{"formula": "HfTi4N", "sg": "P-1", "xc": "HSE06", "density of states within about 0.4 eV of the Fermi level [states/eV per atom]": 0.502}
{"formula": "HfFe5", "sg": "F-43m", "case": "Sc substituting for Hf, 1 in 4", "xc": "HSE06", "density of states within about 0.4 eV of the Fermi level [states/eV per atom]": 0.190, "spin polarisation near the Fermi level [%]": 15.48, "net spin moment of the cell [μB]": 47.97, "largest spin moment on one atom [μB]": 3.094}